First-principles data

[DFT-HSE06] hexagonal gallium(III) nitride, (Sc_{Ga}–V_{Ga}) defect complex, charge -1, spin 1, about Cs symmetry, nucleus: Ga with 4 N at 1.92 to 1.95 Å, 1.92 Å from the atom with the most spin, mean of 2 alike: ⁶⁹Ga quadrupolar coupling constant CQ = 11.8 MHz, asymmetry parameter η = 0.31, net unpaired spin inside the atomic Voronoi polyhedron = -0.005 electrons, net s-electron spin within the atom's projector augmented-wave sphere = -0.006 electrons, local p-channel spin population (PAW-sphere projection) = -0.011 electrons, d-orbital spin population in the atom's PAW sphere = 0.009 electrons
[DFT-HSE06] β-Ga2O3 (space group C2/m), Ca on Ga's site next to Cl on O's site, charge +2, spin 1, on the Ga site with 4 O at a mean 1.84 Å and the O site with 3 Ga at a mean 1.91 Å, about C1 symmetry, nucleus: Ga with 6 O at 1.90 to 2.20 Å, 2.0 Å from the atom with the most spin: ⁶⁹Ga quadrupolar coupling constant CQ = 18.6 MHz, asymmetry parameter η = 0.22, net unpaired spin inside the atomic Voronoi polyhedron = -0.007 electrons, net s-electron spin within the atom's projector augmented-wave sphere = -0.003 electrons, local p-channel spin population (PAW-sphere projection) = -0.007 electrons, d-orbital spin population in the atom's PAW sphere = -0.001 electrons